Simulation summary

an As dangling bond (backed by one As, one Ga and one In) with added Cl near the interface of Al2O3 on As-terminated In0.5Ga0.5As(001), 1.3 Å into the In0.5Ga0.5As from interface 2, the lower As-terminated (001) face of In0.5Ga0.5As against Al2O3; DFT (r2SCAN) (remark: one site in one model; the site was built around H, so may be tight; a lower structure may be missing; the passivant doesn't stay bonded at the defect; the defect moves or rebonds away from this site; not checked against measurements); passivation reaction energy (negative if exothermic) exchanging atoms with Cl2 molecules (Fermi level at mid-gap of In0.5Ga0.5As): -1.22 eV; passivation reaction energy (negative if exothermic) from HCl, releasing 1/2 H2 (Fermi level at mid-gap of In0.5Ga0.5As): -0.25 eV